First-principles data

DFT-r2SCAN predicts that rhombohedral In5NP4 [No. 160] (uniaxial strain ∥ [0001]: -3%) (remark: without LO-TO splitting) has a top optical phonon of 520 cm⁻¹.
DFT-PBEsol predicts that cubic Ba2HfO6Pd [No. 225] (remark: without LO-TO splitting) has a top optical phonon of 766 cm⁻¹.